DFT results

Q: What does MACE-MPA-0 (machine-learned potential) give for TiNbFe3Pt3 (space group Pmmm) (2 + 2 superlattice)?
A: The Voigt–Reuss–Hill shear modulus is 95.30 GPa, the Hill Young's modulus EH is 248.1 GPa, the Poisson's ratio (Hill) is 0.301, the speed of sound (longitudinal, polycrystalline) is 5.059 km/s, the speed of sound (shear waves, polycrystal) is 2.697 km/s and the Debye temperature from elastic constants is 370.8 K.

Q: What does r2SCAN give for FrKAgAuTe2 (space group P-3m1) (2/2 SL)?
A: The Voigt–Reuss–Hill shear modulus is 15.74 GPa, the Hill Young's modulus EH is 39.85 GPa, the C11 is 72.62 GPa, the C12 is 33.30 GPa, the C13 is 11.63 GPa and the C33 is 30.73 GPa.

Task: estimate the PBEsol result for CsKBa2Sb2 (space group P-3m1) (1/1 SL).
Answer: Voigt–Reuss–Hill shear modulus 15.08 GPa, Hill Young's modulus EH 37.27 GPa, highest Gamma-point phonon wavenumber of the calculated cell 112.0 1/cm, Poisson's ratio (Hill) 0.235, speed of sound (longitudinal, polycrystalline) 2.975 km/s and speed of sound (shear waves, polycrystal) 1.750 km/s

Q: What does EAM (force field) give for Mo2NiPt (space group P2/m) (2/2 SL) (remark: doubtful: it relaxed to a cell whose proportions differ from the given one's by over 8%)?
A: The Voigt–Reuss–Hill shear modulus is 42.54 GPa, the Hill Young's modulus EH is 116.8 GPa, the Poisson's ratio (Hill) is 0.373, the speed of sound (longitudinal, polycrystalline) is 4.107 km/s, the speed of sound (shear waves, polycrystal) is 1.850 km/s and the Debye temperature from elastic constants is 252.5 K.

Task: estimate the PET-MAD-S 1.6 (machine-learned potential) result for SrCuAlN (space group P4/nmm).
Answer: Voigt–Reuss–Hill shear modulus 35.83 GPa, Hill Young's modulus EH 93.63 GPa, C11 113.1 GPa, C12 54.32 GPa, C13 64.43 GPa and C33 142.2 GPa

Task: estimate the SevenNet-l3i5 (machine-learned potential) result for CsAg2I2Br (space group Cmcm).
Answer: Voigt–Reuss–Hill shear modulus 3.38 GPa, Hill Young's modulus EH 8.64 GPa, highest Gamma-point phonon wavenumber of the calculated cell 142.8 1/cm, Poisson's ratio (Hill) 0.277, speed of sound (longitudinal, polycrystalline) 1.577 km/s and speed of sound (shear waves, polycrystal) 0.876 km/s

Q: What does r2SCAN give for CdHgTe2 (space group P3m1) (2/2 SL)?
A: The Voigt–Reuss–Hill shear modulus is 13.49 GPa, the Hill Young's modulus EH is 36.40 GPa, the Poisson's ratio (Hill) is 0.349, the speed of sound (longitudinal, polycrystalline) is 2.956 km/s, the speed of sound (shear waves, polycrystal) is 1.424 km/s and the Debye temperature from elastic constants is 145.1 K.

Task: estimate the PET-MAD-S 1.6 (machine-learned potential) result for BeCu2SiS4 (space group Amm2).
Answer: Voigt–Reuss–Hill shear modulus 40.13 GPa, Hill Young's modulus EH 104.0 GPa, highest Gamma-point phonon wavenumber of the calculated cell 610.8 1/cm, Poisson's ratio (Hill) 0.295, speed of sound (longitudinal, polycrystalline) 6.158 km/s and speed of sound (shear waves, polycrystal) 3.319 km/s

Task: estimate the PET-OMAD-S (machine-learned potential) result for Cs2Zn2AsP (space group P-6m2) (1/1 SL).
Answer: Voigt–Reuss–Hill shear modulus 23.71 GPa, Hill Young's modulus EH 57.49 GPa, highest Gamma-point phonon wavenumber of the calculated cell 281.7 1/cm, Poisson's ratio (Hill) 0.212, speed of sound (longitudinal, polycrystalline) 3.656 km/s and speed of sound (shear waves, polycrystal) 2.209 km/s

Task: estimate the PBEsol result for Pb2SeS (space group P4/mmm) (1 + 1 superlattice).
Answer: Voigt–Reuss–Hill shear modulus 31.48 GPa, Hill Young's modulus EH 79.68 GPa, Poisson's ratio (Hill) 0.266, speed of sound (longitudinal, polycrystalline) 3.500 km/s, speed of sound (shear waves, polycrystal) 1.977 km/s and Debye temperature from elastic constants 218.0 K

Task: estimate the rigid-ion Morse (force field) result for MgZnO2 (space group P3m1) (1 + 1 superlattice).
Answer: Voigt–Reuss–Hill shear modulus 34.35 GPa, Hill Young's modulus EH 94.90 GPa, Poisson's ratio (Hill) 0.382, speed of sound (longitudinal, polycrystalline) 6.484 km/s, speed of sound (shear waves, polycrystal) 2.838 km/s and Debye temperature from elastic constants 418.5 K

Q: What does PET-MAD-S 1.6 (machine-learned potential) give for Mo6AlPt (space group Pm-3) (1/1 SL)?
A: The Voigt–Reuss–Hill shear modulus is 131.6 GPa, the Hill Young's modulus EH is 328.8 GPa, the highest Gamma-point phonon wavenumber of the calculated cell is 330.6 1/cm, the Poisson's ratio (Hill) is 0.249, the speed of sound (longitudinal, polycrystalline) is 6.035 km/s and the speed of sound (shear waves, polycrystal) is 3.488 km/s.

Q: What does PET-OMAD-S (machine-learned potential) give for Hf2Nb2C2SeS (space group P-6m2) (1 + 1 superlattice)?
A: The Voigt–Reuss–Hill shear modulus is 104.1 GPa, the Hill Young's modulus EH is 261.1 GPa, the C11 is 288.0 GPa, the C12 is 99.82 GPa, the C13 is 130.1 GPa and the C33 is 303.3 GPa.

Q: What does MACE-MPA-0 (machine-learned potential) give for VMoB3 (space group C2/m) (2/2 SL)?
A: The Voigt–Reuss–Hill shear modulus is 220.3 GPa, the Hill Young's modulus EH is 543.5 GPa, the Poisson's ratio (Hill) is 0.234, the speed of sound (longitudinal, polycrystalline) is 9.725 km/s, the speed of sound (shear waves, polycrystal) is 5.733 km/s and the Debye temperature from elastic constants is 913.1 K.

Task: estimate the MACE-MPA-0 (machine-learned potential) result for NbCu2Al (space group P4/mmm).
Answer: Voigt–Reuss–Hill shear modulus 61.07 GPa, Hill Young's modulus EH 160.6 GPa, C11 195.8 GPa, C12 106.0 GPa, C13 127.7 GPa and C33 184.7 GPa

Q: What does SevenNet-l3i5 (machine-learned potential) give for MoPd2 (space group I4/mmm)?
A: The Voigt–Reuss–Hill shear modulus is 50.07 GPa, the Hill Young's modulus EH is 137.4 GPa, the C11 is 298.2 GPa, the C12 is 97.99 GPa, the C13 is 148.0 GPa and the C33 is 233.3 GPa.

Q: What does CHGNet 0.3.0 (machine-learned potential) give for MgZnS2 (space group P3m1) (3 + 3 superlattice)?
A: The Voigt–Reuss–Hill shear modulus is 11.99 GPa, the Hill Young's modulus EH is 33.64 GPa, the Poisson's ratio (Hill) is 0.403, the speed of sound (longitudinal, polycrystalline) is 5.003 km/s, the speed of sound (shear waves, polycrystal) is 2.015 km/s and the Debye temperature from elastic constants is 243.9 K.

Q: What does PBEsol give for CuInSeS (space group Pmm2) (1/1 SL)?
A: The Voigt–Reuss–Hill shear modulus is 24.23 GPa, the Hill Young's modulus EH is 65.13 GPa, the highest Gamma-point phonon wavenumber of the calculated cell is 281.3 1/cm, the Poisson's ratio (Hill) is 0.344, the speed of sound (longitudinal, polycrystalline) is 4.356 km/s and the speed of sound (shear waves, polycrystal) is 2.123 km/s.

Task: estimate the MACE-MPA-0 (machine-learned potential) result for Ti2Ta2Ru2Co3Ni3 (space group R3m) (1/1 SL).
Answer: Voigt–Reuss–Hill shear modulus 75.34 GPa, Hill Young's modulus EH 202.3 GPa, C11 324.7 GPa, C12 164.6 GPa, C13 158.6 GPa and C33 316.6 GPa

Task: estimate the MACE-MPA-0+D3(BJ) (machine-learned potential) result for ZnCdTi2O6 (space group R3) (1 + 1 superlattice).
Answer: Voigt–Reuss–Hill shear modulus 62.70 GPa, Hill Young's modulus EH 166.6 GPa, highest Gamma-point phonon wavenumber of the calculated cell 785.7 1/cm, Poisson's ratio (Hill) 0.328, speed of sound (longitudinal, polycrystalline) 6.625 km/s and speed of sound (shear waves, polycrystal) 3.350 km/s

Q: What does MACE-MPA-0 (machine-learned potential) give for Rh2BiSbS2 (space group P21) (2/2 SL)?
A: The Voigt–Reuss–Hill shear modulus is 56.42 GPa, the Hill Young's modulus EH is 145.6 GPa, the highest Gamma-point phonon wavenumber of the calculated cell is 285.8 1/cm, the Poisson's ratio (Hill) is 0.290, the speed of sound (longitudinal, polycrystalline) is 4.721 km/s and the speed of sound (shear waves, polycrystal) is 2.567 km/s.

Q: What does SevenNet-l3i5 (machine-learned potential) give for ZrNi2SiGe (space group I4mm) (1/1 SL)?
A: The Voigt–Reuss–Hill shear modulus is 44.39 GPa, the Hill Young's modulus EH is 121.7 GPa, the highest Gamma-point phonon wavenumber of the calculated cell is 404.6 1/cm, the Poisson's ratio (Hill) is 0.370, the speed of sound (longitudinal, polycrystalline) is 5.500 km/s and the speed of sound (shear waves, polycrystal) is 2.497 km/s.

Task: estimate the EAM (force field) result for hcp Al (space group P63/mmc).
Answer: Voigt–Reuss–Hill shear modulus 24.48 GPa, Hill Young's modulus EH 66.75 GPa, C11 129.2 GPa, C12 70.38 GPa, C13 53.00 GPa and C33 123.6 GPa
Experimentally, Al (Fm-3m) has a shear modulus of 25 GPa. Experimentally, Al (fcc, Fm-3m) has a Young's modulus of 72 GPa (298 K).

Q: What does MACE-MPA-0 (machine-learned potential) give for Pb2CdSnS4 (space group P2/m)?
A: The Voigt–Reuss–Hill shear modulus is 20.40 GPa, the Hill Young's modulus EH is 54.25 GPa, the highest Gamma-point phonon wavenumber of the calculated cell is 240.4 1/cm, the Poisson's ratio (Hill) is 0.330, the speed of sound (longitudinal, polycrystalline) is 3.524 km/s and the speed of sound (shear waves, polycrystal) is 1.776 km/s.

Task: estimate the PET-OMat-S (machine-learned potential) result for AuIn2Sn2Sb (space group P2/m) (1/1 SL).
Answer: Voigt–Reuss–Hill shear modulus 7.52 GPa, Hill Young's modulus EH 21.30 GPa, Poisson's ratio (Hill) 0.415, speed of sound (longitudinal, polycrystalline) 2.628 km/s, speed of sound (shear waves, polycrystal) 1.000 km/s and Debye temperature from elastic constants 110.0 K

Task: estimate the MACE-MPA-0 (machine-learned potential) result for YTaN2 (space group P63/mmc).
Answer: Voigt–Reuss–Hill shear modulus 153.5 GPa, Hill Young's modulus EH 386.6 GPa, C11 496.2 GPa, C12 187.6 GPa, C13 147.5 GPa and C33 457.7 GPa

Q: What does PET-OMat-S (machine-learned potential) give for HfNiCuAl (space group P-3m1)?
A: The Voigt–Reuss–Hill shear modulus is 66.40 GPa, the Hill Young's modulus EH is 171.8 GPa, the C11 is 231.6 GPa, the C12 is 97.99 GPa, the C13 is 88.00 GPa and the C33 is 238.5 GPa.

Q: What does PET-OMat-S (machine-learned potential) give for YLuNi4Sb2 (space group P-6m2) (1/1 SL)?
A: The Voigt–Reuss–Hill shear modulus is 49.61 GPa, the Hill Young's modulus EH is 130.0 GPa, the highest Gamma-point phonon wavenumber of the calculated cell is 205.9 1/cm, the Poisson's ratio (Hill) is 0.310, the speed of sound (longitudinal, polycrystalline) is 4.499 km/s and the speed of sound (shear waves, polycrystal) is 2.361 km/s.

Task: estimate the SevenNet-0 (machine-learned potential) result for LaNiSiN (space group P4/nmm).
Answer: Voigt–Reuss–Hill shear modulus 37.08 GPa, Hill Young's modulus EH 102.0 GPa, C11 173.8 GPa, C12 116.9 GPa, C13 120.5 GPa and C33 164.6 GPa

Q: What does PET-OMat-S (machine-learned potential) give for Nd2MnReGe2 (space group P-4m2) (1/1 SL)?
A: The Voigt–Reuss–Hill shear modulus is 36.45 GPa, the Hill Young's modulus EH is 95.82 GPa, the highest Gamma-point phonon wavenumber of the calculated cell is 229.8 1/cm, the Poisson's ratio (Hill) is 0.314, the speed of sound (longitudinal, polycrystalline) is 3.910 km/s and the speed of sound (shear waves, polycrystal) is 2.034 km/s.

Task: estimate the CHGNet 0.3.0 (machine-learned potential) result for Hg2SeS (space group P-4m2) (1/1 SL).
Answer: Voigt–Reuss–Hill shear modulus 5.40 GPa, Hill Young's modulus EH 15.58 GPa, Poisson's ratio (Hill) 0.442, speed of sound (longitudinal, polycrystalline) 2.637 km/s, speed of sound (shear waves, polycrystal) 0.854 km/s and Debye temperature from elastic constants 94.52 K

Task: estimate the PET-OMat-S (machine-learned potential) result for Hf4In (space group Immm).
Answer: Voigt–Reuss–Hill shear modulus 47.54 GPa, Hill Young's modulus EH 123.0 GPa, highest Gamma-point phonon wavenumber of the calculated cell 140.3 1/cm, Poisson's ratio (Hill) 0.294, speed of sound (longitudinal, polycrystalline) 3.633 km/s and speed of sound (shear waves, polycrystal) 1.963 km/s